Simulation summary

amorphous SiO2 with 4.1 OH per nm², MoF6 adsorbed on a full inhibitor layer of acetylacetone (enol) (bound by Hacac → C5H7O2* + H*; 0.7 per nm²), 1.45 nm² cell, gas at 10 Pa
functional: transition-state theory on optB88-vdW//r2SCAN+rVV10
remark: not checked against measurements; one patch of a glass that a learned potential made; the slab has a lower form; with estimated vibrations
common logarithm of the fraction of sites occupied by the intact molecule at equilibrium at 400 °C, disregarding reactions: -5.9